Formula & Functional & Axial zero-field splitting (ZFS) constant D [MHz] & Isotropic ¹³C hyperfine coupling constant A$_{iso}$ at C1 [MHz] & ¹³C dipolar hyperfine coupling b at C1 [MHz] \\
\hline
3C-SiC:VV⁰ [cap: Ge, back: Sn, strain (%): (+0.5, +0.5, +0.5)] & PBE (216 sites) & 878.8 & 73.4 & 19.1 \\